DFT results

When Sb substituting for Se (site 2 of 2) in a sheet of VTeSe4 (1 in 24) is calculated with GGA-PBEsol, the ΔA_atom/A_atom is -0.055 %. We ran HSE06 hybrid DFT on substitutional Hf on the Zr site in a sheet of I2 Se2 Zr1 (Hf doping level: 16.7%) (remark: doubtful) and found that its ΔA_atom/A_atom is -0.140 %.